Simulation summary

## bilayer of GaSe-type Ga2SeTe (Te-Ga-Ga-Se from the bottom) on GaSe-type Ga2SeTe (Se-Ga-Ga-Te from the bottom) in AbbA AccA stacking, site order: bottom to top, uppercase = anion
LDA results
remark: not checked against measurements
energy difference from the AbbA BaaB stacking: 77.26 meV per unit cell
van der Waals gap (distance between facing atomic planes): 4.150 Å